- clean (110) surface of NiAl, Cl atom (bonded to 2 Ni and Al of the surface) of reacted ClF3 (split into Cl (on Al and Ni) and 3 × F (on Al)), coverage 1.08 × 10¹⁴ cm⁻²: r2SCAN+rVV10 (remark: other products may be lower) shortest bond length Cl-Ni (to the surface) 2.30 Å, longest bond length Cl-Ni (to the surface) 2.38 Å, bond length Cl-Al (to the surface) 2.34 Å, height above the adsorbate-free surface's top heavy atom 1.5 Å